Simulation summary

| crystal | symmetry | case | theory | net moment [μB/atom] |
|---|---|---|---|---|
| monoclinic IrO₆Sr₂Zr | C2/m | - | BEEF-vdW | 0.10 |
| hexagonal AsFe₃W₂ | P6₃/mmc | in the unit cell of W₂Fe₃P | r2SCAN | 1.22 |
| tetragonal Mn₃Pt | P4̄m2 | +4.5% (100) biaxial strain | r2SCAN | 0.00 |
| tetragonal CuGdOSe | P4/nmm | - | PBEsol+SOC | 1.74 |